Compound & Space group & Theory & Computed direct band gap [eV] \\
\hline
S2 Ti1 & R-3m & HSEsol & 1.063 \\